{"compound": "As14Au2Te19", "space_group": "P1", "system": "middle pair", "method": "HSE06", "remark": "doubtful: it includes the strain energy of another functional's geometry", "interaction energy of the pair (negative for attraction) [eV]": -0.684}
{"compound": "ruthenium cobalt lead oxide RuCoPbO6", "space_group": "P312", "method": "r2SCAN", "lattice constant a [Å]": 5.038, "lattice constant c [Å]": 4.911}
{"compound": "Ni10Sn3", "space_group": "P63/m", "system": "In substituting for Sn, 1 in 6", "method": "PBEsol", "substitution energy [eV]": 0.46}
{"compound": "Ga6N5P", "space_group": "R3", "system": "neutral N vacancy (site 1 of 3), 24-atom cell, from the pure elements", "method": "r2SCAN", "defect formation energy [eV]": 3.24}
{"compound": "intermetallic SrTaIr2Al", "space_group": "I-4m2", "system": "(100) face, thickness t = 6.3 Å", "method": "mTASK", "density of states within about 0.2 eV of the Fermi level [states/eV per atom]": 0.540}
{"compound": "SrZn3Sb3", "space_group": "R-3", "system": "neutral Sr vacancy, 28-atom cell, from the pure elements", "method": "PBEsol", "defect formation energy [eV]": 3.45}
{"compound": "intermetallic Ca2IrZn6", "space_group": "P-3m1", "system": "(0001) face, thickness t = 6.0 Å", "method": "PBEsol", "remark": "doubtful", "density of states within about 0.2 eV of the Fermi level [states/eV per atom]": 0.587}
{"compound": "MgHf3Pt2", "space_group": "Pmc21", "system": "(010) surface, 8.0 Å film", "method": "MS1", "density of states within about 0.2 eV of the Fermi level [states/eV per atom]": 0.920}
{"compound": "intermetallic TiAu2Zn2", "space_group": "Cmcm", "system": "(001) face, thickness t = 8.6 Å", "method": "r2SCAN", "calculated band gap [eV]": 0.00}
{"compound": "TlHClBr", "space_group": "Cm", "method": "DD-r2SCANH", "calculated widest gap near the Fermi level [eV]": 6.072, "calculated gap between filled and empty levels [eV]": 6.072}
{"compound": "ErSeO3Cl", "space_group": "Pnma", "system": "(010) surface, 10.4 Å film", "method": "PBEsol", "electron affinity [eV]": 6.39}
{"compound": "titanium molybdenum carbide Ti4MoC4", "space_group": "I4/m", "system": "(100) face, thickness t = 13.5 Å", "method": "SG4", "density of states within about 0.2 eV of the Fermi level [states/eV per atom]": 0.515}
{"compound": "PtPdIn", "space_group": "C2/m", "method": "MS0", "remark": "doubtful: it includes the strain energy of another functional's geometry", "energy of formation [eV/atom]": -0.47}
{"compound": "bismuth oxyselenide", "space_group": "I4/mmm", "system": "Re_Bi center, site fraction 1/18", "method": "PBEsol", "net spin moment of the cell [μB]": 1.926}
{"compound": "intermetallic AuPd2InSn2", "space_group": "P-3m1", "system": "(11-20) face, thickness t = 4.6 Å", "method": "r2SCAN", "surface energy [J/m2]": 0.69}
{"compound": "intermetallic Ca2Pt3Zn", "space_group": "R-3m", "method": "HSE12", "density of states within about 0.4 eV of the Fermi level [states/eV per atom]": 0.255}
{"compound": "Pd25Ge9", "space_group": "P-3", "system": "Au substituting for Pd (next to 3 Ge and 9 Pd), 1 in 25", "method": "SevenNet-l3i5 (machine-learned potential)", "substitution energy [eV]": 0.35}
{"compound": "ZnAs2", "space_group": "P43212", "system": "(001) surface, 4.8 Å film", "method": "PBEsol", "ionization energy [eV]": 4.90}
{"compound": "Al2B4N5P", "space_group": "R3", "system": "2D form, 1L", "method": "r2SCAN+D3(BJ)", "energy of formation [eV/atom]": -0.84}
{"compound": "GaIn2Bi2SbSe9", "space_group": "Cm", "method": "optB86b-vdW", "remark": "doubtful: it includes the strain energy of another functional's geometry", "energy of mixing from Bi2In2Sb2Se9 and Bi2In2Ga2Se9 in the C2/m structure [meV/atom]": 1.093}
{"compound": "Ca2AgCu2", "space_group": "C2/c", "system": "(100) surface, 14.2 Å film", "method": "r2SCAN", "work function [eV]": 2.71}
{"compound": "intermetallic VMnRuZn", "space_group": "F-43m", "method": "PBEsol", "remark": "doubtful", "lowest optical phonon at the zone centre (negative if imaginary) [cm⁻¹]": 209.2}
{"compound": "intermetallic MgAg2Ga5", "space_group": "Pbam", "system": "Zn_Ga center (site 2 of 3), site fraction 1/20", "method": "PBEsol", "density of states within about 0.4 eV of the Fermi level [states/eV per atom]": 0.328}
{"compound": "intermetallic V3Ru", "space_group": "Fm-3m", "system": "(110) face, thickness t = 6.3 Å", "method": "r2SCAN", "surface energy [J/m2]": 3.08}